Relaxed structures from a DFT study of a Ge vacancy near the interface of SiO2 on Ge(001)

They can include metastable forms and reference structures, such as a clean host or a free molecule. Learned potentials proposed many of the starting structures, and made any amorphous part.

A periodic cell (Ge95H4O71Si30), relaxed in r2SCAN:
200
Lattice="11.3532 0 0 0 11.3532 0 -0.0758 -0.4005 28.642" pbc="T T T"
O 0 5.68 0.367
O 5.647 11.208 0.358
Ge 9.841 10.099 0.637
Ge 6.94 6.852 0.794
Ge 10.283 4.362 0.872
Ge 6.707 1.1 1.039
Ge 3.662 3.674 1.039
Ge 4.515 10.029 1.024
Ge 2.015 1.829 1.093
Ge 1.151 6.773 1.152
Ge 8.441 5.453 2.156
Ge 11.178 8.56 2.16
Ge 0.061 2.716 2.29
Ge 5.654 8.317 2.309
Ge 8.447 11.251 2.273
Ge 5.473 2.711 2.364
Ge 2.722 5.44 2.433
Ge 2.864 11.271 2.363
Ge 9.823 7.004 3.581
Ge 1.339 9.824 3.642
Ge 9.902 1.312 3.652
Ge 7.035 4.098 3.655
Ge 4.196 6.923 3.707
Ge 7.098 9.754 3.709
Ge 4.23 1.25 3.873
Ge 1.325 4.093 3.875
Ge 8.464 2.701 5.096
Ge 5.642 5.521 5.121
Ge 11.23 5.599 5.118
Ge 8.48 8.342 5.14
Ge 2.754 8.379 5.083
Ge 11.303 11.229 5.105
Ge 2.779 2.667 5.244
Ge 5.68 11.159 5.184
Ge 9.839 4.153 6.528
Ge 7.035 6.946 6.545
Ge 1.344 6.977 6.534
Ge 4.182 9.767 6.535
Ge 9.898 9.789 6.529
Ge 1.333 1.259 6.59
Ge 7.084 1.27 6.556
Ge 4.228 4.115 6.569
Ge 5.64 2.677 7.988
Ge 11.268 2.724 7.953
Ge 2.781 5.542 7.956
Ge 8.441 5.536 7.989
Ge 5.605 8.353 7.966
Ge 11.303 8.389 7.991
Ge 2.774 11.188 7.984
Ge 8.487 11.195 7.981
Ge 4.199 1.253 9.389
Ge 9.88 1.295 9.379
Ge 1.363 4.112 9.369
Ge 7.04 4.116 9.402
Ge 4.193 6.95 9.383
Ge 9.864 6.963 9.401
Ge 1.356 9.8 9.416
Ge 7.015 9.793 9.369
Ge 11.31 -0.083 10.838
Ge 2.764 2.675 10.809
Ge 8.451 2.671 10.823
Ge 5.603 5.514 10.829
Ge 11.313 5.534 10.804
Ge 2.807 8.385 10.819
Ge 8.425 8.386 10.823
Ge 5.609 11.184 10.84
Ge 6.949 1.341 12.248
Ge 4.236 4.041 12.21
Ge 9.914 4.074 12.2
Ge 1.379 6.977 12.199
Ge 6.99 6.973 12.247
Ge 9.808 9.883 12.192
Ge 1.449 1.212 12.305
Ge 4.125 9.836 12.281
Ge 11.308 8.502 13.547
Ge 2.822 5.487 13.589
Ge 8.441 5.474 13.578
Ge 8.351 -0.093 13.703
Ge -0.013 2.656 13.693
Ge 5.567 8.411 13.709
Ge 5.331 2.443 13.813
Ge 3.07 0.086 13.891
Ge 9.917 6.965 14.815
Ge 7.018 3.967 14.885
Ge 1.461 9.815 15.03
Ge 9.851 1.276 15.101
Ge 1.481 4.064 15.083
Ge 4.142 6.935 15.077
Ge 6.812 9.96 15.178
Ge 0.423 6.105 16.202
Ge 8.622 8.532 16.243
Ge 3.429 2.675 16.327
Ge 5.536 5.272 16.34
Ge 2.231 7.851 16.339
Ge 8.766 3.078 16.388
Ge 11.049 10.903 16.487
Ge 5.062 0.238 16.627
H 9.854 4.135 16.565
O 9.951 9.557 16.759
O 4.314 4.127 16.907
O 6.46 1.041 17.427
O 10.89 6.025 17.75
O 6.465 5.743 17.787
O 8.26 7.717 17.76
H 2.543 8.154 17.803
O 2.545 2.296 17.852
O 4.438 10.499 17.933
O 8.379 2.664 18.072
O 5.692 8.179 18.087
O 11.262 -0.013 18.2
Si 6.914 7.16 18.443
Si 7.029 1.962 18.626
O 1.308 4.496 18.714
Si 5.118 9.434 18.938
O 5.957 3.073 19.058
Si 2.271 3.263 19.107
Si 0.185 5.566 19.157
O 8.924 10.543 19.323
Si 10.525 10.729 19.514
O 3.594 3.945 19.708
O 6.357 10.052 19.748
O 0.835 6.866 19.879
O 11.078 9.256 19.884
O 7.319 1.121 19.969
O 4.071 8.831 19.998
O 10.43 4.882 20.096
O 7.237 7.098 20.051
Si 5.104 3.796 20.191
Si 7.621 10.91 20.202
O 1.616 2.41 20.319
O 5.596 5.282 20.498
O 10.796 0.387 20.748
Si 0.506 8.182 20.765
O 9.517 2.655 21.225
Si 6.89 5.95 21.151
Si 9.579 4.269 21.314
O 8.094 4.881 21.253
O 1.863 8.872 21.325
Si 3.4 8.376 21.379
O 3.359 6.755 21.515
O 5.161 3.028 21.618
O 1.671 4.541 21.839
O 7.863 10.642 21.773
Si 10.416 1.467 21.879
Si 1.62 2.893 21.866
O 11.055 7.673 22.088
O 0.358 2.169 22.542
Si 2.649 5.677 22.499
O 4.183 9.057 22.624
O 2.893 2.416 22.727
O 10.313 4.633 22.718
O 6.498 6.439 22.66
Si 4.247 3.273 22.933
O 9.653 0.696 23.083
Si 8.172 0.069 23.154
O 3.841 4.825 23.206
O 7.154 1.303 23.39
O 1.734 6.56 23.505
O 4.852 0.125 23.579
Si 0.343 7.406 23.558
Si 4.351 9.987 23.935
O 8.312 5.331 24.142
Si 5.786 1.263 24.24
O 5.066 2.703 24.184
Si 9.903 5.161 24.181
Si 7.062 6.328 24.183
O 0.613 8.845 24.232
O 7.966 10.37 24.363
O 10.645 6.57 24.45
O 7.56 7.799 24.599
O 2.911 10.161 24.635
O 5.498 9.372 24.916
Si 7.101 9.247 25.134
Si 1.619 9.482 25.306
O 10.228 4.146 25.404
O 6.123 5.724 25.386
O 6.104 0.992 25.814
O 8.306 2.441 26.056
O 0.791 10.558 26.204
O 2.175 8.289 26.254
Si 9.209 3.688 26.577
H 9.644 7.908 26.63
O 7.516 9.309 26.712
Si 6.89 2.048 26.758
Si 6.537 4.974 26.783
O 6.02 3.433 26.851
O 8.17 4.912 26.936
Si 8.655 8.504 27.552
Si 2.444 8.338 27.838
Si 0.817 10.843 27.8
O 9.956 3.23 27.929
O 1.691 0.824 28.066
O 5.937 5.749 28.085
O 7.234 1.462 28.211
H 3.937 3.628 28.246
O 3.951 8.806 28.172
O 2.102 6.899 28.452
O 1.464 9.491 28.48
O 10.758 -0.326 28.567
O 8.053 7.422 28.572

A periodic cell (Ge95H4O71Si30), relaxed in r2SCAN:
200
Lattice="11.3532 0 0 0 11.3532 0 -0.0758 -0.4005 28.642" pbc="T T T"
O 0.02 5.703 0.382
O 5.673 11.215 0.408
Ge 9.822 10.122 0.645
Ge 6.951 6.886 0.8
Ge 10.297 4.39 0.896
Ge 6.714 1.132 1.071
Ge 2.029 1.852 1.117
Ge 3.669 3.705 1.071
Ge 4.529 10.051 1.079
Ge 1.163 6.801 1.178
Ge 8.468 5.503 2.171
Ge 11.192 8.596 2.173
Ge 0.085 2.756 2.317
Ge 5.683 8.345 2.344
Ge 8.467 11.298 2.298
Ge 5.489 2.751 2.392
Ge 2.89 11.313 2.409
Ge 2.738 5.479 2.463
Ge 9.854 7.045 3.621
Ge 9.932 1.348 3.687
Ge 7.06 4.145 3.682
Ge 4.222 6.955 3.745
Ge 7.127 9.796 3.745
Ge 1.357 9.857 3.676
Ge 4.261 1.297 3.923
Ge 1.353 4.129 3.913
Ge 8.497 2.747 5.12
Ge 2.783 8.418 5.115
Ge 11.335 11.276 5.14
Ge 5.677 5.568 5.154
Ge 11.264 5.64 5.152
Ge 8.514 8.393 5.173
Ge 5.718 11.205 5.22
Ge 2.808 2.721 5.288
Ge 1.364 1.307 6.637
Ge 7.138 1.312 6.603
Ge 4.271 4.166 6.619
Ge 9.875 4.193 6.568
Ge 1.386 7.009 6.584
Ge 7.068 7 6.587
Ge 4.212 9.817 6.573
Ge 9.938 9.834 6.577
Ge 2.815 -0.103 8.015
Ge 8.553 -0.1 8.038
Ge 5.692 2.726 8.017
Ge 11.299 2.771 8.006
Ge 2.831 5.593 8.014
Ge 8.479 5.588 8.013
Ge 0 8.439 8.024
Ge 5.639 8.414 7.995
Ge 4.254 1.306 9.432
Ge 1.415 4.142 9.428
Ge 7.094 4.159 9.441
Ge 4.244 7.023 9.449
Ge 9.917 7.004 9.425
Ge 7.065 9.842 9.412
Ge 9.947 1.343 9.481
Ge 1.406 9.865 9.462
Ge 0.01 5.583 10.829
Ge 5.665 5.576 10.837
Ge 8.489 8.439 10.833
Ge 5.65 -0.113 10.878
Ge 0.075 -0.032 10.931
Ge 2.861 2.729 10.872
Ge 8.461 2.719 10.889
Ge 2.841 8.474 10.866
Ge 9.977 4.106 12.22
Ge 7.085 6.994 12.246
Ge 1.402 7.06 12.223
Ge 9.868 9.935 12.22
Ge 6.975 1.347 12.339
Ge 4.3 4.137 12.271
Ge 4.242 9.867 12.369
Ge 1.599 1.295 12.452
Ge 8.517 5.519 13.572
Ge 2.872 5.624 13.585
Ge -0.032 8.53 13.569
Ge 8.455 -0.036 13.714
Ge 0.046 2.706 13.703
Ge 5.661 8.396 13.703
Ge 5.413 2.602 13.883
Ge 3.066 -0.126 14.133
Ge 9.938 7.004 14.848
Ge 7.111 4.038 14.894
Ge 1.422 4.255 15
Ge 9.964 1.311 15.131
Ge 6.989 9.896 15.11
Ge 4.222 6.995 15.151
Ge 1.416 9.726 15.187
Ge 3.353 3.067 16.145
Ge 0.415 6.157 16.245
Ge 5.082 -0.197 16.274
Ge 5.681 5.367 16.31
Ge 8.677 8.536 16.303
Ge 8.728 2.971 16.366
Ge 2.282 7.818 16.436
Ge 11.082 10.934 16.505
O 9.962 9.604 16.805
O 4.342 4.332 16.881
H 9.664 4.01 16.98
O 5.587 1.296 17.13
O 8.044 2.08 17.738
O 2.586 2.425 17.655
O 6.759 5.657 17.715
O 4.546 10.201 17.701
O 10.814 6.006 17.75
O 8.233 7.872 17.859
H 2.526 8.118 17.91
O -0.047 -0.014 18.221
O 5.581 7.823 18.176
Si 6.573 1.828 18.328
Si 6.994 7.064 18.492
O 1.263 4.509 18.676
Si 5.115 9.216 18.856
O 5.967 3.173 18.95
Si 2.268 3.283 18.993
Si 0.111 5.536 19.159
O 8.879 10.739 19.26
Si 10.486 10.733 19.486
O 6.712 0.849 19.592
O 3.574 3.96 19.634
O 6.452 9.699 19.614
O 0.723 6.842 19.895
O 3.983 8.895 19.945
O 10.917 9.212 19.855
Si 7.474 10.86 20.038
Si 5.091 3.829 20.109
O 10.358 4.812 20.077
O 7.369 6.987 20.084
O 1.62 2.383 20.18
O 5.571 5.318 20.44
O 10.84 0.319 20.748
Si 0.399 8.182 20.75
O 9.473 2.565 21.161
Si 6.885 5.88 21.169
Si 9.524 4.179 21.306
O 8.021 4.741 21.286
Si 3.316 8.398 21.319
O 1.774 8.885 21.251
O 3.292 6.773 21.431
O 5.169 3.042 21.526
O 7.717 10.803 21.627
Si 1.609 2.867 21.735
O 1.634 4.518 21.726
Si 10.407 1.412 21.837
O 10.988 7.704 22.105
O 0.353 2.155 22.441
Si 2.601 5.663 22.399
O 2.89 2.392 22.582
O 4.104 9.073 22.566
O 10.262 4.545 22.708
O 6.473 6.376 22.667
Si 4.229 3.263 22.831
O 9.614 0.65 23.026
Si 8.099 0.098 23.057
O 3.803 4.812 23.09
O 7.131 1.35 23.378
O 1.69 6.524 23.425
O 4.85 0.111 23.554
Si 0.313 7.383 23.55
Si 4.319 9.977 23.893
O 5.009 2.701 24.111
O 8.29 5.294 24.148
Si 5.754 1.276 24.215
Si 9.88 5.105 24.173
Si 7.046 6.297 24.194
O 7.882 10.336 24.202
O 0.615 8.792 24.273
O 10.628 6.514 24.422
O 7.551 7.776 24.574
O 2.888 10.159 24.608
O 5.465 9.326 24.852
Si 7.074 9.235 25.062
Si 1.624 9.468 25.324
O 10.212 4.111 25.409
O 6.112 5.729 25.413
O 6.073 1.013 25.788
O 8.298 2.427 26.079
O 0.805 10.553 26.218
O 2.221 8.305 26.282
Si 9.2 3.675 26.6
H 9.656 7.982 26.623
O 7.529 9.372 26.624
Si 6.867 2.046 26.756
O 6.001 3.432 26.838
Si 6.528 4.971 26.81
O 8.161 4.901 26.947
Si 8.631 8.562 27.517
Si 0.825 10.851 27.817
Si 2.469 8.357 27.872
O 9.955 3.245 27.956
O 1.694 0.834 28.093
O 5.933 5.717 28.13
O 7.199 1.459 28.208
O 3.97 8.829 28.221
H 3.948 3.659 28.279
O 2.121 6.917 28.478
O 7.983 7.454 28.473
O 1.477 9.505 28.502
O 10.757 -0.322 28.563

A periodic cell (Ge95H4O71Si30, charge -1, net moment 1 μB), relaxed in r2SCAN:
200
Lattice="11.3532 0 0 0 11.3532 0 -0.0758 -0.4005 28.642" pbc="T T T"
O 0.007 5.691 0.349
O 5.649 11.222 0.339
Ge 9.825 10.107 0.683
Ge 6.956 6.875 0.767
Ge 10.288 4.374 0.866
Ge 6.709 1.108 1.038
Ge 3.652 3.675 1.024
Ge 4.509 10.044 0.998
Ge 2.006 1.833 1.084
Ge 1.151 6.781 1.151
Ge 8.447 5.469 2.131
Ge 11.182 8.562 2.162
Ge 0.059 2.724 2.276
Ge 5.468 2.72 2.346
Ge 5.657 8.332 2.273
Ge 2.865 11.278 2.348
Ge 8.437 11.271 2.291
Ge 2.72 5.442 2.419
Ge 7.039 4.106 3.634
Ge 9.83 7 3.579
Ge 1.349 9.826 3.638
Ge 9.91 1.319 3.654
Ge 4.208 6.924 3.681
Ge 7.093 9.753 3.704
Ge 4.232 1.254 3.86
Ge 1.334 4.088 3.866
Ge 8.467 2.705 5.075
Ge 5.649 5.526 5.095
Ge 11.237 5.589 5.096
Ge 8.48 8.339 5.12
Ge 2.764 8.37 5.058
Ge 11.305 11.228 5.091
Ge 2.777 2.664 5.231
Ge 5.677 11.161 5.156
Ge 7.09 1.26 6.532
Ge 9.852 4.141 6.512
Ge 7.041 6.943 6.535
Ge 1.358 6.957 6.513
Ge 4.189 9.763 6.51
Ge 9.904 9.777 6.517
Ge 1.331 1.252 6.585
Ge 4.24 4.109 6.55
Ge 11.262 2.708 7.948
Ge 2.791 5.527 7.931
Ge 5.611 8.361 7.929
Ge 2.775 11.173 7.944
Ge 8.486 11.184 7.949
Ge 5.653 2.668 7.953
Ge 8.449 5.519 7.95
Ge 11.313 8.363 7.954
Ge 4.209 1.232 9.35
Ge 4.214 6.946 9.347
Ge 9.866 1.268 9.375
Ge 1.38 4.088 9.358
Ge 7.068 4.087 9.375
Ge 9.876 6.929 9.363
Ge 1.377 9.77 9.379
Ge 7.029 9.778 9.36
Ge 5.659 5.54 10.736
Ge 11.307 -0.149 10.765
Ge 2.807 2.649 10.774
Ge 8.422 2.631 10.822
Ge 11.304 5.496 10.767
Ge 2.805 8.352 10.774
Ge 8.449 8.356 10.771
Ge 5.588 11.165 10.802
Ge 4.269 4.101 12.114
Ge 1.4 1.213 12.224
Ge 9.918 4.02 12.179
Ge 1.368 6.95 12.154
Ge 7.027 6.956 12.213
Ge 9.835 9.835 12.158
Ge 6.979 1.206 12.269
Ge 4.211 9.729 12.266
Ge 2.811 5.47 13.487
Ge 8.518 5.494 13.506
Ge 11.293 8.418 13.501
Ge -0.021 2.595 13.65
Ge 5.582 2.711 13.67
Ge 5.678 8.393 13.727
Ge 2.782 11.135 13.703
Ge 8.341 11.086 13.674
Ge 9.967 6.887 14.849
Ge 9.841 1.152 15.021
Ge 1.576 3.931 14.973
Ge 7.144 4.121 14.963
Ge 4.155 6.886 14.982
Ge 1.349 9.684 15.125
Ge 6.793 9.981 15.294
Ge 3.782 2.569 15.473
Ge 0.523 5.947 16.132
Ge 8.562 8.435 16.159
Ge 8.753 2.887 16.316
Ge 5.456 5.264 16.29
Ge 2.278 7.736 16.285
Ge 10.924 10.792 16.458
O 4.367 3.878 16.597
H 9.82 3.896 16.752
O 9.889 9.411 16.829
Ge 4.086 0.962 17.415
O 8.046 7.501 17.592
O 11.067 5.794 17.716
O 8.171 2.208 17.846
H 2.58 8.019 17.755
O 5.99 5.831 17.899
O 5.595 8.412 17.977
O 5.647 1.414 18.08
O 4.027 10.627 18.051
O 11.145 -0.071 18.16
O 2.726 1.889 18.166
Si 6.668 7.234 18.375
Si 6.919 2.04 18.827
O 1.449 4.284 18.834
Si 4.941 9.579 18.899
Si 2.505 3.102 19.206
Si 0.332 5.425 19.158
O 8.821 10.425 19.36
O 6.491 3.429 19.511
O 3.881 3.897 19.46
Si 10.424 10.692 19.488
O 6.171 10.236 19.694
O 0.864 6.821 19.835
O 11.035 9.246 19.907
O 7.007 7.232 19.99
O 4.046 8.8 19.995
O 7.375 1.12 20.071
O 10.53 4.813 20.098
Si 7.53 10.884 20.216
Si 5.209 3.9 20.343
O 1.988 2.361 20.548
O 10.669 0.475 20.629
Si 0.498 8.139 20.723
O 5.528 5.373 20.85
O 8.185 5.183 21.223
Si 6.882 6.146 21.199
O 9.391 2.763 21.257
Si 9.578 4.376 21.315
O 1.828 8.875 21.294
Si 3.371 8.407 21.388
O 3.336 6.795 21.589
O 4.919 3.027 21.684
Si 10.314 1.531 21.795
O 7.738 10.552 21.788
O 1.722 4.568 21.884
Si 1.641 2.921 22.011
O 11.067 7.622 22.06
O 0.273 2.216 22.452
Si 2.652 5.723 22.587
O 4.138 9.135 22.617
O 10.324 4.697 22.726
O 6.602 6.698 22.715
O 9.587 0.691 22.976
Si 8.118 0.049 23.114
O 2.763 2.526 23.103
Si 4.173 3.33 23.091
O 3.841 4.904 23.338
O 7.111 1.292 23.355
O 4.789 0.185 23.621
O 1.707 6.583 23.576
Si 0.32 7.434 23.557
Si 4.328 10.028 23.951
O 8.299 5.369 24.141
O 5.112 2.756 24.249
Si 9.892 5.209 24.189
Si 7.089 6.412 24.242
O 0.595 8.892 24.192
Si 5.779 1.289 24.258
O 7.975 10.391 24.366
O 10.607 6.632 24.464
O 2.899 10.167 24.678
O 7.599 7.833 24.795
O 5.506 9.407 24.895
Si 7.101 9.314 25.192
Si 1.582 9.495 25.308
O 10.228 4.179 25.395
O 6.123 5.743 25.391
O 6.134 0.989 25.816
O 8.324 2.449 26.046
O 0.748 10.565 26.204
O 2.108 8.284 26.25
Si 9.217 3.703 26.571
H 9.656 8.096 26.613
Si 6.914 2.052 26.761
O 6.035 3.43 26.846
Si 6.537 4.978 26.785
O 7.502 9.462 26.767
O 8.17 4.916 26.927
Si 8.637 8.592 27.561
Si 2.422 8.352 27.83
Si 0.784 10.849 27.804
O 9.972 3.243 27.915
O 1.666 0.827 28.056
O 5.927 5.726 28.095
O 3.927 8.851 28.127
O 7.259 1.469 28.213
H 3.923 3.623 28.228
O 8.025 7.396 28.435
O 2.12 6.914 28.462
O 1.435 9.496 28.476
O 10.731 -0.322 28.575

A periodic cell (Ge95H4O71Si30, charge -1, net moment 1 μB), relaxed in r2SCAN:
200
Lattice="11.3532 0 0 0 11.3532 0 -0.0758 -0.4005 28.642" pbc="T T T"
O 11.266 5.74 0.398
O 5.582 11.244 0.386
Ge 9.786 10.13 0.643
Ge 6.878 6.861 0.813
Ge 10.217 4.408 0.918
Ge 6.638 1.146 1.06
Ge 1.938 1.854 1.079
Ge 3.582 3.713 1.057
Ge 4.455 10.068 1.073
Ge 1.082 6.818 1.185
Ge 8.366 5.482 2.199
Ge 11.121 8.615 2.186
Ge 0.007 2.765 2.313
Ge 5.604 8.357 2.331
Ge 8.394 11.308 2.277
Ge 2.796 -0.026 2.391
Ge 5.4 2.76 2.383
Ge 2.653 5.487 2.458
Ge 9.752 7.064 3.615
Ge 9.836 1.369 3.683
Ge 6.952 4.144 3.704
Ge 4.128 6.978 3.739
Ge 7.04 9.817 3.734
Ge 1.268 9.884 3.683
Ge 4.154 1.318 3.911
Ge 1.262 4.146 3.91
Ge 11.234 -0.053 5.14
Ge 8.393 2.755 5.13
Ge 11.162 5.659 5.142
Ge 2.686 8.441 5.113
Ge 5.569 5.589 5.159
Ge 8.415 8.416 5.171
Ge 5.61 11.226 5.205
Ge 2.713 2.75 5.289
Ge 1.26 1.34 6.631
Ge 7.007 1.337 6.601
Ge 4.154 4.207 6.638
Ge 9.768 4.22 6.565
Ge 1.27 7.042 6.577
Ge 6.961 7.026 6.584
Ge 4.107 9.84 6.573
Ge 9.822 9.869 6.58
Ge 2.71 -0.066 8.007
Ge 8.405 -0.076 8.027
Ge 5.572 2.761 8.027
Ge 11.197 2.804 7.996
Ge 2.703 5.642 8.027
Ge 8.367 5.617 8.011
Ge 5.526 8.434 7.996
Ge 11.231 8.467 8.019
Ge 4.135 1.341 9.444
Ge 9.795 1.389 9.434
Ge 1.289 4.188 9.433
Ge 6.973 4.207 9.448
Ge 9.79 7.039 9.433
Ge 1.28 9.907 9.437
Ge 6.93 9.863 9.422
Ge 4.122 7.071 9.472
Ge 11.219 -0.009 10.847
Ge 11.227 5.624 10.838
Ge 8.34 8.457 10.846
Ge 5.555 -0.061 10.887
Ge 2.722 2.771 10.86
Ge 8.364 2.775 10.869
Ge 5.527 5.601 10.859
Ge 2.735 8.575 10.87
Ge 1.303 7.119 12.179
Ge 9.729 9.949 12.218
Ge 1.314 1.347 12.312
Ge 6.911 1.401 12.322
Ge 4.185 4.135 12.295
Ge 9.803 4.195 12.264
Ge 6.919 7.045 12.294
Ge 4.103 9.992 12.417
Ge 2.772 5.697 13.515
Ge 11.186 8.537 13.529
Ge 8.331 -0.015 13.727
Ge 11.236 2.77 13.681
Ge 8.323 5.562 13.665
Ge 5.473 8.453 13.757
Ge 5.332 2.557 13.85
Ge 2.692 0.098 13.958
Ge 1.407 4.273 14.921
Ge 9.847 7.028 14.878
Ge 6.923 4.02 15.023
Ge 9.848 1.35 15.141
Ge 1.282 9.777 15.089
Ge 6.814 9.946 15.145
Ge 4.098 6.952 15.19
O 2.917 3.399 15.403
Ge 3.46 1.756 15.91
Ge 0.361 6.159 16.227
Ge 8.588 8.6 16.267
Ge 8.757 3.109 16.39
Ge 2.171 7.894 16.375
H 9.78 4.232 16.529
Ge 5.448 5.261 16.514
Ge 11.013 10.978 16.472
Ge 5.331 0.086 16.648
O 9.799 9.749 16.767
O 6.73 0.879 17.422
O 2.636 2.014 17.595
O 6.71 5.78 17.699
O 10.891 5.927 17.8
H 2.443 8.278 17.829
O 8.317 7.872 17.853
O 4.586 10.47 17.974
O 8.53 2.615 18.104
O -0.029 -0.06 18.207
O 5.715 8.086 18.185
Si 7.025 7.162 18.478
Si 7.196 1.867 18.612
O 1.301 4.245 18.569
Si 2.389 3.049 18.806
O 6.059 2.967 18.902
Si 5.195 9.386 18.994
Si 0.259 5.362 19.128
O 3.72 3.89 19.218
O 8.991 10.461 19.35
Si 10.599 10.604 19.481
O 11.148 9.1 19.77
O 6.438 9.962 19.83
O 0.913 6.667 19.877
O 7.391 1.052 19.991
Si 5.129 3.718 19.959
O 4.087 8.865 20.026
O 10.536 4.677 20.109
O 7.339 7.01 20.081
O 1.927 2.249 20.158
Si 7.706 10.84 20.236
O 5.665 5.174 20.354
Si 0.543 8.027 20.691
O 10.887 0.212 20.758
Si 6.94 5.81 21.098
O 9.537 2.496 21.222
O 8.144 4.736 21.208
Si 9.627 4.112 21.306
O 1.87 8.744 21.293
O 5.042 2.942 21.377
Si 3.425 8.325 21.372
O 3.454 6.699 21.453
O 1.82 4.428 21.622
Si 1.766 2.776 21.68
Si 10.502 1.339 21.836
O 7.982 10.575 21.803
O 11.066 7.585 22.027
O 0.468 2.108 22.34
Si 2.712 5.586 22.372
O 6.501 6.269 22.601
O 4.168 9 22.644
O 2.941 2.326 22.691
O 10.334 4.492 22.724
Si 4.294 3.199 22.793
O 9.789 0.611 23.105
O 3.898 4.746 23.1
Si 8.297 -0.005 23.182
O 7.27 1.225 23.388
O 1.745 6.417 23.371
O 4.914 0.085 23.532
Si 0.39 7.316 23.485
Si 4.381 9.962 23.926
O 5.212 2.682 23.992
O 8.341 5.284 24.117
Si 7.076 6.262 24.125
Si 5.866 1.223 24.175
Si 9.929 5.088 24.167
O 0.718 8.742 24.173
O 10.694 6.494 24.394
O 8.057 10.313 24.4
O 7.564 7.759 24.462
O 2.951 10.151 24.646
O 5.543 9.352 24.889
Si 7.141 9.176 25.099
Si 1.652 9.439 25.284
O 10.229 4.117 25.431
O 6.133 5.725 25.35
O 6.094 1.012 25.77
O 8.288 2.444 26.078
O 0.791 10.517 26.153
O 2.199 8.271 26.264
Si 9.189 3.691 26.602
Si 6.851 2.065 26.745
H 9.678 7.853 26.7
O 7.512 9.172 26.682
O 5.985 3.454 26.808
Si 6.519 4.991 26.767
O 8.149 4.923 26.922
Si 8.655 8.45 27.589
Si 0.769 10.837 27.755
Si 2.41 8.344 27.86
O 1.624 0.828 28.047
O 9.91 3.255 27.972
O 5.912 5.777 28.056
O 7.145 1.484 28.207
O 3.905 8.824 28.222
H 3.874 3.689 28.271
O 10.687 -0.335 28.473
O 2.042 6.912 28.472
O 1.409 9.498 28.459
O 8.055 7.38 28.62
